Simulation summary

Q: What does r²SCAN give for Nb1 S8 Sb1 Sr4 (C2/m)?
A: The volume per atom is 26.2 Å³/atom.

Task: estimate the EAM (force field) result for NiFe (R-3m) (-1% uniaxial strain along [0001]).
Answer: energy difference ΔE with respect to the unstrained lattice 0.947 meV per atom and σ (uniaxial, tension positive) -2.719 GPa

Q: What does GGA-PBEsol give for Sc2GaAlO6 (Cm) (-1.5% uniaxial strain along [100])?
A: The volume per atom is 10.9 Å³/atom.

Task: estimate the LDA result for an ultrathin sheet of Ga1 S1.
Answer: CBM depth below vacuum 3.82 eV

Q: What does HSE06@PBE give for MgCdSn2O6 (R3) (+1.5% biaxial strain in the (11-20) plane)?
A: The calculated Eg is 3.02 eV.

Task: estimate the GGA-PBEsol result for Al1 Ge1 La1 (I41md) (+1.5% uniaxial strain parallel to [110]).
Answer: DOS within ~0.2 eV of EF 0.244 states/eV per atom

Q: What does r2SCAN+rVV10 give for As1 B1 In1 N1 (P3m1) (remark: doubtful: two programs disagree under rev-vdW-DF2)?
A: The c is 10.24 Å.

Q: What does PET-OMat-S (machine-learned potential) give for ordered Hf0.5Ti0.5OsAs (Amm2) ((100)-plane biaxial strain: -1%)?
A: The volume per atom is 15.9 Å³/atom.

Task: estimate the PET-OMat-S (machine-learned potential) result for Mn3 Pt1 Ru2 Sb3 (P3m1) (remark: without LO-TO splitting).
Answer: highest phonon wavenumber at q = 0 (without LO–TO splitting) 201 cm⁻¹

Task: estimate the BLYP result for cubic PbTiO3 (Pm-3m).
Answer: structural energy difference relative to the R3m form 21.14 meV per atom

Q: What does HSE06@PBE give for S2 Se1 Zn3 (C222) (+1.2% uniaxial strain parallel to [010])?
A: The calculated Eg is 1.91 eV.

Task: estimate the GGA-PBEsol result for InGaNAs (Pm) (-0.5% uniaxial strain along [010]).
Answer: DOS within ~0.2 eV of EF 0.113 states/eV per atom, energy difference ΔE with respect to the unstrained lattice 0.172 meV per atom and σ (uniaxial, tension positive) -0.515 GPa

Q: What does GGA-PBEsol give for Bi1 Mg1 O5 V1 (P21/c) ((001) in-plane biaxial strain of +2.4%, no out-of-plane cell relaxation) (remark: doubtful)?
A: The directionally averaged hole effective mass (harmonic mean) is 2.148 m_e.

Task: estimate the GGA-PBEsol result for NaKCoF4 (I4mm).
Answer: DOS within ~0.2 eV of EF 0.683 states/eV per atom, spin polarization near EF -99.87 % and maximum spin magnetic moment on a single atom 2.614 μ_B

Q: What does LDA give for Ba2 Fe1 Nb1 O6 (P4/mmm)?
A: The volume per atom is 12.7 Å³/atom.

Task: estimate the PBEsol+D3(BJ) result for As1 Ga2 N1 (Pmn21) (remark: doubtful: it includes the strain energy of another functional's geometry).
Answer: formation enthalpy -0.27 eV/atom

Q: What does MACE-MPA-0 (machine-learned potential) give for TaNbMn2Ru4 (R-3m) (-2% biaxial strain in the (0001) plane)?
A: The energy difference ΔE with respect to the unstrained lattice is 17.08 meV per atom and the average in-plane stress (σxx + σyy)/2 (tensile > 0) is -9.429 GPa.

Q: What does PET-OMat-S (machine-learned potential) give for In1 Li2 Pb1 (Fm-3m)?
A: The volume per atom is 21.0 Å³/atom.

Task: estimate the WC result for ordered Na0.5Li0.5ScO2 (C2/m).
Answer: volume per atom 11.0 Å³/atom

Q: What does revPBE give for Cu2 Ir1 P6 Re1 (R-3) (at p = 4 GPa)?
A: The calculated Eg is 0.00 eV.

Q: What does LDA give for Hg2 Se3 Te3 Zn4 (P3m1)?
A: The calculated Eg is 0.00 eV.

Task: estimate the PBEsol+U result for ordered CoW0.5Mo0.5O4 (P2).
Answer: magnetic moment 0.50 μB/atom

Q: What does LDA give for Zn3GeO4 (Cm) (remark: doubtful: it includes the strain energy of another functional's geometry)?
A: The formation enthalpy is -1.44 eV/atom.

Q: What does PET-OMAD-S (machine-learned potential) give for ordered Ta0.5Nb0.5TiSi4 (Amm2)?
A: The GH is 88.89 GPa and the VRH Young's modulus is 221.7 GPa.